Computed values

Task: estimate the r2SCAN+rVV10 result for a neutral Li interstitial in double perovskite Ba2MoNiO6 (Fm-3m) (40-atom cell, from the pure elements) (remark: not the ground state).
Answer: defect formation energy 1.04 eV

Task: estimate the vdW-DF2 result for Zr_i^{×} in Zr2Ir3PtSi4 (P-4m2) (pure-element reservoirs, 30-atom supercell) (remark: doubtful: it includes the strain energy of another functional's geometry).
Answer: defect formation energy 6.48 eV

Q: What does HSE06 give for a neutral Co vacancy in TaCoAl2 (P4/mmm) (32-atom cell, from the pure elements) (remark: doubtful: it includes the strain energy of another functional's geometry)?
A: The defect formation energy is 0.62 eV.

Q: What does r²SCAN give for V_Ga^{×} in TaMn4Ga (F-43m) (pure-element reservoirs, 24-atom supercell)?
A: The defect formation energy is 3.66 eV.

Q: What does vdW-DF-cx give for V_Mn^{×} in CrMn2Ga (Fm-3m) (pure-element reservoirs, 32-atom supercell) (remark: doubtful: it includes the strain energy of another functional's geometry)?
A: The defect formation energy is 1.02 eV.

Task: estimate the PBEsol result for V_Ga^{×} in ScAuGa (P63/mmc) (pure-element reservoirs, 36-atom supercell) (remark: doubtful).
Answer: defect formation energy 1.87 eV

Q: What does SevenNet-0 (machine-learned potential) give for a neutral S interstitial in HgZnS2 (Pm) (24-atom cell, from the pure elements)?
A: The defect formation energy is 1.64 eV.

Task: estimate the MACE-MPA-0 (machine-learned potential) result for a neutral Cu-on-Ga antisite in CuInGa4O8 (F-43m) (28-atom cell, from the pure elements).
Answer: defect formation energy 2.79 eV

Task: estimate the PET-OMat-S (machine-learned potential) result for As_Sc^{×} (5-fold site) in Sc10As3Se3 (P-62m) (pure-element reservoirs, 32-atom supercell).
Answer: defect formation energy -0.18 eV

Task: estimate the r²SCAN result for Ga_Fe^{×} in FeCoGaSi (F-43m) (pure-element reservoirs, 32-atom supercell) (remark: doubtful).
Answer: defect formation energy 1.99 eV

Q: What does r2SCAN+rVV10+SOC give for a neutral W vacancy (site 2 of 2) in VW4Si10 (Fmmm) (45-atom cell, from the pure elements) (remark: doubtful: it includes the strain energy of another functional's geometry)?
A: The defect formation energy is 3.76 eV.

Q: What does PET-OMAD-S (machine-learned potential) give for V_Pd^{×} in Hf4PdCu (P4/mmm) (pure-element reservoirs, 54-atom supercell)?
A: The defect formation energy is 2.23 eV.

Q: What does r²SCAN give for V_N^{×} (site 3 of 6) in YSc4InN6 (P3m1) (pure-element reservoirs, 36-atom supercell)?
A: The defect formation energy is 3.93 eV.

Q: What does rMS-RPBEl give for V_In^{×} (site 3 of 4) in In4Ga3As7 (P1) (pure-element reservoirs, 28-atom supercell) (remark: doubtful: it includes the strain energy of another functional's geometry)?
A: The defect formation energy is 2.96 eV.

Task: estimate the r²SCAN result for O_i^{×} in Sc3In3Al2N8 (P3m1) (pure-element reservoirs, 32-atom supercell).
Answer: defect formation energy 0.27 eV

Task: estimate the AM05 result for a neutral Ag vacancy (site 2 of 5) in Ag5CuSn2 (Fmm2) (32-atom cell, from the pure elements) (remark: doubtful: it includes the strain energy of another functional's geometry).
Answer: defect formation energy 0.69 eV

Q: What does r²SCAN give for a neutral H interstitial in SrIn6Ga2 (P4/mmm) (36-atom cell, from the pure elements)?
A: The defect formation energy is 0.68 eV.

Q: What does LDA give for a neutral As vacancy (site 2 of 5) in Ga8P3As5 (Cm) (32-atom cell, from the pure elements) (remark: doubtful: it includes the strain energy of another functional's geometry)?
A: The defect formation energy is 3.10 eV.

Q: What does LDA give for V_O^{×} (site 3 of 3) in beta-Ni2P2O7 (pure-element reservoirs, 33-atom supercell) (remark: not the ground state; doubtful: it includes the strain energy of another functional's geometry)?
A: The defect formation energy is 4.28 eV.

Q: What does r²SCAN give for V_Ge^{×} (site 1 of 6) in SnGe6 (R-3m) (Ge-rich environment, 42 atoms per supercell)?
A: The defect formation energy is 1.37 eV.

Q: What does PBEsol give for a neutral V vacancy in RbVN2 (Fd-3m) (32-atom cell, from the pure elements) (remark: doubtful)?
A: The defect formation energy is 11.43 eV.

Q: What does r²SCAN give for V_Al^{×} in Zr6AlO (R-3) (pure-element reservoirs, 32-atom supercell)?
A: The defect formation energy is 3.95 eV.

Task: estimate the TM result for V_Cr^{×} in Nb3Cr (Fm-3m) (Nb-rich environment, 32 atoms per supercell).
Answer: defect formation energy 3.28 eV

Q: What does PET-OMat-S (machine-learned potential) give for Ge_i^{×} in Ba5Ge2Bi (I4/mcm) (pure-element reservoirs, 32-atom supercell)?
A: The defect formation energy is 0.15 eV.